crystal, space group, theory, reflectance at 450 nm [%], reflectance at 550 nm [%], reflectance at 633 nm [%], reflectance at 650 nm [%]
Ca2NiRh3Ga4, No. 115, r2SCAN meta-GGA, 55, 61, 65, 66
Ti2AuSi2, No. 127, r2SCAN meta-GGA, 46, 48, 52, 51
V4MoFe, P4/mmm, r2SCAN meta-GGA, 56, 60, 61, 61
Ca2TaNbN4, No. 10, r2SCAN meta-GGA, 31, 29, 17, 18
Mg2Pd8Sn, No. 12, r2SCAN meta-GGA, 54, 59, 61, 62
CaPd14Bi, No. 123, r2SCAN meta-GGA, 57, 62, 65, 66
YPt5Al2, I4/mmm, r2SCAN meta-GGA, 55, 52, 50, 50
Y2NiSi3, No. 69, r2SCAN meta-GGA, 43, 44, 51, 51
SnBi3, No. 166, r2SCAN+rVV10, 83, 83, 81, 81
Y2AuIn, No. 225, r2SCAN meta-GGA, 50, 47, 45, 46
Cu3Bi, No. 164, r2SCAN+rVV10, 56, 66, 76, 77
Y2ScIn2, No. 71, r2SCAN meta-GGA, 38, 44, 51, 52